DFT results

Task: estimate the HSE result for a regular O atom near the interface of amorphous Al2O3 on β-Ga2O3(-201) (3.1 Å into the amorphous Al2O3 from interface 1, total charge +1, reaction: O-H → H on another O, sought towards the channel's middle) (remark: one path at one site in one model; not checked against measurements).
Answer: forward barrier 0.21 eV, reverse barrier 0.28 eV and reaction energy (final less initial state) -0.07 eV

Q: What does scalar-relativistic Hartree-Fock give for the B–Mn pair (neutral atoms, isolated) (state: lowest found, energy reference: free atoms) (remark: not checked against measurements)?
A: The interaction energy (0.8 Å apart) is 56.76 eV, the interaction energy (0.9 Å apart) is 34.25 eV, the interaction energy (1 Å apart) is 22.02 eV, the interaction energy (1.1 Å apart) is 15.05 eV, the interaction energy (1.2 Å apart) is 10.65 eV and the interaction energy (1.3 Å apart) is 7.510 eV.

Q: What does DD-PBE0 on r2SCAN geometries give for an interstitial Mg atom in low-density a-SiO2 (most stable site in each amorphous cell, cell-averaged) (remark: not checked against measurements; the glass is a bond-switching model)?
A: The transition level above valence band (+2/0) is 6.48 eV.

Task: estimate the r2SCAN-D4//ωB97X-D3(BJ) result for vapor-phase AgCl(NH3) splitting into neutral AgCl and NH3 fragments (remark: not checked against measurements).
Answer: bond dissociation energy at 0 K 1.36 eV

Q: What does PBEsol + Kubo-Greenwood give for Mo randomly substituted for Si in tetragonal pentamolybdenum trisilicide in I4/mcm (mean over directions with stationary atoms, defect-to-lattice-site ratio 6.2:100, or 17% of the silicon positions) (remark: not checked against measurements; may be somewhat high, as the method gives the perfect crystal a resistivity too)?
A: The residual resistivity is 118 μΩ cm and the residual resistivity per defect concentration is 19 μΩ cm per % of sites.

Task: estimate the r2SCAN+rVV10 result for F-covered Cu(111) at a coverage of 18.2 F atoms/nm², starting from the clean surface (0.66 nm² surface cell) (remark: a rebuilt layer, which a real surface needn't reach).
Answer: mean Bader charge before the modification (surface Cu bonded to 1 F of the added atoms) -0.02 e, mean Bader charge after the modification (surface Cu bonded to 1 F of the added atoms) 0.31 e, mean length of the intact back bonds to Cu before the modification (surface Cu bonded to 1 F of the added atoms) 2.513 Å and mean length of the intact back bonds to Cu after the modification (surface Cu bonded to 1 F of the added atoms) 2.517 Å

Q: What does ωB97X-D3(BJ) give for the gas-phase protolysis WH2Cp2 + HCl → WH2CpCl + CpH?
A: The W-Cl distance (new bond in the first product) is 2.25 Å, the W-Cl Mayer bond order (new bond in the first product) is 1.12, the Hirshfeld charge on the W in the first product is 0.28 e, the H-C distance (new bond in the second product) is 1.11 Å and the H-C Mayer bond order (new bond in the second product) is 0.92.

Task: estimate the r2SCAN ΔSCF result for the Ga-vacancy pair (Ga(Zn)–V(Zn)) in zincite (zinc oxide) (charge -1, atom: Ga with 4 O at 1.81 to 1.89 Å, part of the defect) (remark: such values missed their lab check, which had only other elements).
Answer: core-level Ga 2p binding-energy shift (relative to Ga on Zn's site at charge +1) -0.99 eV, initial-state part of the Ga 2p shift (relative to Ga on Zn's site at charge +1) -1.01 eV and final-state (screening) part of the Ga 2p shift (relative to Ga on Zn's site at charge +1) 0.02 eV

Q: What does r2SCAN-D4/SMD//B3LYP-D4 give for the breaking of the Si-Ge bond in a cluster model of SiGe, SiH3-GeH3, on reaction with HF in the aqueous phase (1 M etchant, 3 more waters treated explicitly, associative channel) (remark: this method missed its lab check; the change with temperature is unreliable; ωB97M-V's barriers for Ge and SiGe are far above those from measured etch rates)?
A: The log10 of the Eyring rate per bond in s⁻¹ (80 °C, 1 mol/L of etchant) is -0.4.

Q: What does r2SCAN+rVV10 give for Ba-substituted perovskite SrTiO3 (3 Ba on Sr sites per 4 formula units) (lowest arrangement found, (001) film at -3% biaxial strain, space group P4mm) (remark: not checked against measurements; for one orientation of the dopants)?
A: The largest displacement of O from its ideal site is 0.06 Å.

Q: What does r²SCAN give for substitutional Si on the Ir sublattice at an anti-phase boundary on (110) in cubic IrAl in Pm-3m (fault vector 1/2[1-11], slid laterally off the ideal configuration)?
A: The Bader charge of Si (on the site nearest the fault plane) is -0.64 e, the distance from Si to its nearest atom (on the site nearest the fault plane) is 2.455 Å, the Bader charge of Si (far from the fault) is -0.84 e, the distance from Si to its nearest atom (far from the fault) is 2.62 Å and the relaxation volume (far from the fault) is 2.2 Å³.

Task: estimate the B2GP-PLYP-D3(BJ)//ωB97X-D3(BJ) result for gaseous Mn(CO) (name: carbonylmanganese) (remark: not checked against measurements).
Answer: vertical ionization energy 7.33 eV and adiabatic electron affinity 0.01 eV

Q: What does r2SCAN+rVV10 give for a gain peak (mostly the umbrella of CH3 bonded to C) in the infrared difference spectrum (after less before, reacting groups only, field normal to the surface, 20 cm-1 line width) of the step Si-H* + Si(nPr)Cl3 → Si-Si(nPr)Cl2* + HCl on Si(100)-(2×1), with one H on each dimer atom (1.2 nm² cell) (remark: not checked against measurements; this method's intensities are noisy on Si and Ge, and weak ones by twofold or more; the product may have lower forms)?
A: The infrared intensity gained (per cell, as that of one line of the same height) is 3.9 km/mol.

Q: What does r2SCAN+rVV10 give for monoclinic (P21/c) Hf0.5Zr0.5O2 (clamped to the polar phase's (111) plane at +2% biaxial strain, in its own lowest orientation, one quasi-random Hf16Zr16O64 cell)?
A: The density is 8.263 g/cm³ and the effective polar phonon frequency is 340 cm-1.

Q: What does r2SCAN+rVV10 give for a C atom (in C6H17HfN2O; bonded to 3 H and N; one of 2 alike) of the adsorbed product of the step O-Hf(NEtMe)3* + H2O → O-Hf(NEtMe)2(OH)* + HNEtMe (earlier: Hf(NEtMe)4 binds at O-H and loses NEtMe as HNEtMe) on hydroxylated α-Al2O3(0001) surface with 15.3 bridging OH groups per nm² (adsorption density 0.73 nm⁻²) (remark: the product may have lower forms)?
A: The shortest bond length C-H is 1.09 Å, the longest bond length C-H is 1.10 Å, the bond length C-N is 1.45 Å and the height above the adsorbate-free surface's top heavy atom is 2.8 Å.

Task: estimate the PBE0-D3(BJ) result for gaseous [Hf(NCO)4]2.
Answer: dipole moment 0.05 D, HOMO energy -9.01 eV, theoretical HOMO-LUMO gap 6.29 eV, zero-point energy 283.9 kJ/mol, standard entropy at 298 K 841 J/(mol K) and harmonic wavenumber of the strongest infrared band 2339 cm-1

Task: estimate the HSE06 on r2SCAN geometries result for an H atom (neighbours Ga at 1.66 Å (which has 3 O), Zn at 1.68 Å (3 O); nearest O at 2.79 and 2.80 Å) at an O vacancy holding one H (charge 0; as H on metal; the missing O was bonded to 1 In, 1 Ga and 1 Zn; nearest metals Ga at 1.8 Å, Zn at 1.9 Å, In at 2.7 Å, Zn at 3.0 Å and Zn at 3.3 Å) in amorphous oxide with a metal composition of In:Ga:Zn = 2:1:2 (remark: a learned potential made the glass; it may ionize in a larger cell; this form is never the stable one in HSE06).
Answer: net s spin on the atom (in its PAW sphere) 0.005 electrons

Q: What does rev-vdW-DF2 give for SiH2Br adsorbed on Si-terminated Mo3Si(110)?
A: The shortest bond from adsorbate Si to surface Mo is 2.50 Å, the shortest bond from adsorbate Si to surface Si is 2.71 Å, the shortest bond from adsorbate H to surface Mo is 1.85 Å, the longest Si-H bond length within the adsorbate is 1.68 Å and the Si-Br bond length within the adsorbate is 2.37 Å.

Task: estimate the harmonic transition-state theory on r2SCAN+rVV10//rev-vdW-DF2 result for the dissociation of adsorbed CF2O into adsorbed CFO and F on Ir(111) (remark: the same calculation in rev-vdW-DF2 missed its lab check on barriers).
Answer: log10 of the forward rate constant in s⁻¹ (200 °C) 11.7, log10 of the forward rate constant in s⁻¹ (300 °C) 11.9, log10 of the forward rate constant in s⁻¹ (400 °C) 12.0, log10 of the backward rate constant in s⁻¹ (300 °C, per site at unit coverages) 5.7 and log10 of the reaction probability per collision from the gas (300 °C) -0.1

Task: estimate the ωB97M-V/SMD//B3LYP-D4 with no outer waters and a literature proton hydration energy result for [SiF3(OH)(H2O)] = [SiF3(OH)2]⁻ + H⁺ in aqueous solution (remark: this method missed its lab check; the method's mean absolute error on like measurements is 4.1 log units).
Answer: pKa at 25 °C -4.2 and standard Gibbs energy of reaction at 25 °C -23.8 kJ/mol

Q: What does LDA on r2SCAN+rVV10 geometries give for a polar o-phase (Pca21) ZrO2 (100) film with 6 layers of metal ions and vacuum on both sides (top and bottom surfaces each with 1 adsorbed H2O per 26 Å² cell, polar direction c) (remark: not checked against measurements)?
A: The energy relative to the bulk monoclinic (P21/c) phase and free H2O at 0 K is 113.0 meV per cation and the energy of the crystal that it was cut from relative to the bulk monoclinic (P21/c) phase is 40.1 meV per cation.

Q: What does PBEsol ΔSCF on r2SCAN+rVV10 geometries give for a C atom (bonded to O and 2 C) of intact adsorbed hexafluoroacetylacetone (enol) on amorphous HfO2 with 6.7 OH groups/nm² (adsorption density 0.84 nm⁻²) (remark: not checked against measurements; one small patch, and a learned potential made the glass; at best metastable, as a reacted form is lower; a bond of the surface opens)?
A: The core-level C 1s binding-energy shift (relative to C bonded to O and 2 C in gaseous Hhfac, 1.23, 1.43 and 1.54 Å from its heavy neighbours) is -2.59 eV.

Task: estimate the PBE0-D3(BJ) on r2SCAN+rVV10 geometries result for one H2O molecule in organosilicate glass (SiCOH) with CH2 as a quarter of its bridges (modelled as Si32C16O48H32) (at one cell's lowest site, centred 2.19 Å from the nearest atom of the undisturbed glass, closest contact H to O 1.96 Å) (remark: not checked against measurements; the glass is a bond-switching model).
Answer: solution energy (from the free gas, negative if bound) -0.47 eV

Task: estimate the DLPNO-CCSD(T)/CBS//B3LYP-D4 plus ωB97M-V/SMD solvation result for aqueous-phase scission of the silicon–oxygen bond in Si(OSiH3)F2-OSiH3 (a molecular model for SiO2) by the F⁻ ion (1 M etchant, 3 more waters treated explicitly, associative channel) (remark: this method missed its lab check; the change with temperature is unreliable).
Answer: log10 of the Eyring rate per bond in s⁻¹ (80 °C, 1 mol/L of etchant) 0.3

Task: estimate the transition-state theory on rev-vdW-DF2//r2SCAN+rVV10 result for MoO2Cl2 adsorbed on clean Mo(110) surface (surface cell area 1.12 nm², p = 10 Pa) (remark: this method missed its lab check on desorption; a structure isn't fully relaxed; the adsorbed molecule has a nearly broken bond).
Answer: log10 of the equilibrium fractional coverage by the intact molecule, ignoring reactions (250 °C) 0.0

Task: estimate the r2SCAN-D4//ωB97X-D3(BJ) result for the gas-phase dissociative ionization e⁻ + Zr(OEt)3 → Zr(OEt)2⁺ + OEt + 2 e⁻ (remark: not checked against measurements; a structure keeps a stray imaginary mode).
Answer: thermochemical threshold energy at 0 K 10.56 eV

Task: estimate the ωB97M-V//ωB97X-D3(BJ) result for the gas-phase dissociation HfCl4(PMe3)⁻ → HfCl3(PMe3) + Cl⁻ (remark: not checked against measurements).
Answer: dissociation energy at 0 K 2.38 eV

Task: estimate the ωB97M-V//ωB97X-D3(BJ) result for neutral loss of OH on electron ionization of gaseous TaCl(OH) (products: TaCl⁺ + OH + 2 e⁻) (remark: not checked against measurements; a ground state's spin is unsure).
Answer: thermochemical threshold energy at 0 K 13.03 eV

Q: What does r²SCAN give for an O atom (bonded to 2 In and 1 Ga; 1.94 Å from the defect) at interstitial H (charge -1; as a hydroxyl; nearest metals In at 2.6 Å, In at 2.7 Å, In at 2.9 Å, Ga at 3.1 Å and In at 3.3 Å) in low-density amorphous InGaZnO4 (5.53 g/cm³) (remark: not checked against measurements; a learned potential made the glass; metals trap two of the electrons, and in HSE06 such forms are almost never as stable as charge +1; without the cell's charged background, about 0.2 eV higher per unit of positive charge; with the core hole its sign may differ)?
A: The initial-state O 1s binding-energy shift (relative to its element's mean in the defect-free film) is -0.15 eV and the initial-state O 1s binding-energy shift (relative to the same atom without the defect) is 0.26 eV.

Task: estimate the DD-RSH-CAM result for a Pt dopant on a Ga site (Pt(Ga)) in α-gallium oxide (remark: a lower state may be missing).
Answer: emission width at 300 K (hole capture at charge 0) 0.82 eV

Q: What does HSE give for antisite Ga on the N sublattice (Ga(N)) in wurtzite gallium nitride (charge +3, spin 1/2, about Cs symmetry, nucleus: N with 4 Ga at 1.89 to 1.97 Å, 4.21 Å from the atom with the most spin) (remark: this charge is never the stable one)?
A: The principal ¹⁴N hyperfine value (smallest in size) is 2.70 MHz, the principal ¹⁴N hyperfine value (middle in size) is 2.74 MHz, the principal ¹⁴N hyperfine value (largest in size) is 4.89 MHz and the core-polarization part of the isotropic ¹⁴N hyperfine coupling is -0.62 MHz.

Task: estimate the harmonic transition-state theory on RPBE//rev-vdW-DF2 result for the elementary step SiBr3N(CH3)2* → N(CH3)2* + SiBr3* over the Si termination of hexagonal MoSi2(10-11) (remark: the surface itself rearranges; a lower path, on which other bonds change too, may exist).
Answer: log10 of the backward rate constant in s⁻¹ (300 °C, per site at unit coverages) -1.8